We ran DFT (PBEsol) on Ge3S2BrCl in Cm and found that its formation energy from the elements is -0.48 eV/atom. When Hf1 N2 Zn1 in I-42d, #122 is calculated with WC (remark: doubtful: it includes the strain energy of another functional's geometry), the formation energy from the elements is -0.94 eV/atom. When AgIn2AsTe2 in I-4m2 is calculated with r2SCAN meta-GGA, the formation energy from the elements is -0.37 eV/atom. We ran MS-PBEl on Al1 As1 Ca1 O1 in P6_3mc, #186 and found that its formation energy from the elements is -1.88 eV/atom. When Ge1 O4 Sn1 in Pnc2, #30 is calculated with r2SCAN meta-GGA, the formation energy from the elements is -1.78 eV/atom. When Ge3 Ta1 Ti2 in Pmmm, #47 is calculated with HSE06 hybrid DFT, the formation energy from the elements is -0.29 eV/atom. We ran PET-OMat-S (machine-learned potential) on Ag2 Sn1 Te3 in Imm2, #44 and found that its formation energy from the elements is -0.16 eV/atom. When Au1 Hf4 N2 Sn1 in P-6m2, #187 is calculated with DFT (PBEsol), the formation energy from the elements is -1.17 eV/atom. When Hf1 Te1 in I4_1md, #109 is calculated with optB88-vdW, the formation energy from the elements is -0.67 eV/atom. We ran DFT-LDA on Ag2 Ca1 Zn2 in I4/mmm, #139 and found that its formation energy from the elements is -0.18 eV/atom. We ran DFT (PBEsol) on Al3 In1 Ni2 in Pn-3m, #224 and found that its formation energy from the elements is -0.32 eV/atom. When Ag1 Cu2 Ir2 in C2/m, #12 is calculated with PET-OMat-S (machine-learned potential), the formation energy from the elements is 0.09 eV/atom.